Computed values

niobium pyrophosphate (Pa-3) | PBEsol | formation energy -2.37 eV/atom
α-cristobalite germanium dioxide | vdW-DF (remark: doubtful: it includes the strain energy of another functional's geometry) | formation energy -1.42 eV/atom [lab value: GeO2 (phase not stated): formation enthalpy -538 kJ/mol (298 K)]
YNi2Ge2 (I4/mmm) | MACE-MPA-0 (machine-learned potential) | formation energy -0.70 eV/atom
Ta3Hf3Ti2Si8 (Pmm2) | PBE | formation energy -0.38 eV/atom
Ga3AsPN (P21) | PBEsol | formation energy -0.34 eV/atom
AlInSc2O6 (R3) | SevenNet-l3i5 (machine-learned potential) | formation energy -2.86 eV/atom
Sc2SeTe2 (R-3m), atomically thin sheet, 1 ML | PET-OMAD-S (machine-learned potential) (remark: doubtful: it includes the strain energy of another functional's geometry) | formation energy -1.34 eV/atom
manganese bismuth (P63/mmc) | PBE | formation energy 0.21 eV/atom [lab value: formation enthalpy -4.7 kcal/mol (298 K)]
lanthanum niobate (P2/c) | MACE-MPA-0 (machine-learned potential) | formation energy -3.27 eV/atom
Co3V2Si4 (P-3m1) | PBE (remark: doubtful: it includes the strain energy of another functional's geometry) | formation energy -0.30 eV/atom
KMnFeAs2 (Cmme) | PBE (remark: doubtful: it includes the strain energy of another functional's geometry) | formation energy -0.25 eV/atom
In5AlAs2Sb4 (Pm) | PBE | formation energy -0.16 eV/atom
TiIrO4 (Cmmm) | PBEsol | formation energy -1.95 eV/atom
HfZrNbGeO8 (P222) | LDA (remark: doubtful: it includes the strain energy of another functional's geometry) | formation energy -3.14 eV/atom
molybdenum monoarsenide (P63/mmc) | PBEsol | formation energy -0.27 eV/atom
Ir3Pd (Pm-3m) | PET-OMat-S (machine-learned potential) | formation energy 0.17 eV/atom
Sr3ZrTi2O9 (P-3m1) | PBEsol | formation energy -3.31 eV/atom
orthorhombic GeS (Pnma) | LDA (remark: doubtful: it includes the strain energy of another functional's geometry) | formation energy -0.37 eV/atom [lab value: formation enthalpy -69 kJ/mol (orthorhombic)]
InGaAl2O6 (Cm) | r²SCAN (remark: doubtful: it includes the strain energy of another functional's geometry) | formation energy -2.61 eV/atom
clinopyroxene magnesium metagermanate (C2/c) | PBE (remark: doubtful: it includes the strain energy of another functional's geometry) | formation energy -2.02 eV/atom [lab value: MgGeO3 (phase not stated): formation enthalpy -1208.3 kJ/mol (298 K)]
Mg4SnGeSi2N8 (P1) | LDA | formation energy -1.26 eV/atom
IrPtSi2 (Pmn21) | PET-MAD-S 1.6 (machine-learned potential) | formation energy -0.76 eV/atom
Ga3As2Sb (Imm2) | PET-OMAD-S (machine-learned potential) | formation energy -0.24 eV/atom
SnSi3CGe3 (Cm) | PET-OMAD-S (machine-learned potential) | formation energy 0.15 eV/atom